PBEsol predicts that NaTaN2 (space group R-3m) has a bulk modulus B0 of 143 GPa.